Computed values

amorphous mixed oxide of indium, gallium and zinc in the atomic proportions 3:2:1, O atom (neighbours Ga at 1.88 Å (which has 4 O), Ga at 2.01 Å (5 O), In at 2.13 Å (5 O), In at 2.48 Å (5 O); 3.34 Å from the defect) at an O vacancy holding one H (charge +1; as H on metal; the missing O was bonded to 1 In, 1 Ga and 2 Zn; nearest metals In at 2.0 Å, Zn at 2.1 Å, Zn at 2.3 Å, Ga at 2.5 Å and In at 3.6 Å) by LAK on r2SCAN geometries (remark: such values missed their lab check; a learned potential made the glass; includes a lasting rearrangement of the glass) => quadrupole coupling C_Q of ¹⁷O 2.83 MHz, field-gradient asymmetry η 0.74
amorphous indium-zinc oxide (1:2 In:Zn), O atom (bonded to 4 Zn; 3.05 Å from the defect) at an O vacancy (charge +2; the missing O was bonded to 2 In and 2 Zn; nearest metals Zn at 2.2 Å, In at 2.5 Å, Zn at 2.6 Å, In at 2.6 Å and Zn at 3.3 Å) by LAK on r2SCAN geometries (remark: such values missed their lab check; a learned potential made the glass) => quadrupole coupling C_Q of ¹⁷O -3.07 MHz
amorphous In-Ga-Zn oxide (In:Ga:Zn = 1:4:1), O atom (bonded to 2 In and 1 Ga; 3.85 Å from the defect) at interstitial H (charge +1; as a hydroxyl; nearest metals Ga at 2.4 Å, Zn at 2.5 Å, Ga at 3.1 Å, Ga at 3.2 Å and Ga at 3.3 Å) by HSE06 on r2SCAN geometries (remark: such values missed their lab check; a learned potential made the glass; includes a lasting rearrangement of the glass) => quadrupole coupling C_Q of ¹⁷O 5.42 MHz
amorphous mixed oxide of indium, gallium and zinc in the atomic proportions 1:3:6, O atom (bonded to 1 Ga and 2 Zn; 2.90 Å from the defect) at an O vacancy (charge 0; the missing O was bonded to 1 Ga and 3 Zn; nearest metals Zn at 1.4 Å, Ga at 1.6 Å, Zn at 2.4 Å, Zn at 2.6 Å and Zn at 3.3 Å) by HSE06 on r2SCAN geometries (remark: such values missed their lab check; a learned potential made the glass; includes a lasting rearrangement of the glass) => quadrupole coupling C_Q of ¹⁷O 5.77 MHz
amorphous indium-zinc oxide (1:5 In:Zn), O atom (bonded to 4 Zn; 3.02 Å from the defect) at an O vacancy (charge 0; the missing O was bonded to 4 Zn; nearest metals Zn at 1.6 Å, Zn at 1.7 Å, Zn at 1.8 Å, Zn at 2.5 Å and In at 3.0 Å) by LAK on r2SCAN geometries (remark: such values missed their lab check; a learned potential made the glass; it may ionize in a larger cell) => quadrupole coupling C_Q of ¹⁷O 1.54 MHz
amorphous In-Ga oxide (In:Ga = 2:1), O atom (bonded to 3 In and 1 Ga at 1.92 to 2.24 Å), defect-free, quenched sample 3 by HSE06 on r2SCAN geometries (remark: such values missed their lab check; a learned potential made the glass) => quadrupole coupling C_Q of ¹⁷O 2.03 MHz
amorphous Ga2O3, O atom (bonded to 3 Ga; 2.69 Å from the defect) (the lower in coupling of 2 such) at an O vacancy (charge +2; the missing O was bonded to 3 Ga; nearest metals Ga at 1.9 Å, Ga at 2.4 Å, Ga at 2.7 Å, Ga at 3.0 Å and Ga at 3.2 Å) by HSE06 on r2SCAN geometries (remark: such values missed their lab check; a learned potential made the glass) => quadrupole coupling C_Q of ¹⁷O 5.60 MHz
amorphous indium-gallium oxide (1:5 In:Ga), O atom (bonded to 1 In and 2 Ga at 1.91 to 2.14 Å), defect-free, melt-quenched sample 8 by DFT-r2SCAN (remark: such values missed their lab check; a learned potential made the glass) => quadrupole coupling C_Q of ¹⁷O 5.98 MHz, field-gradient asymmetry η 0.36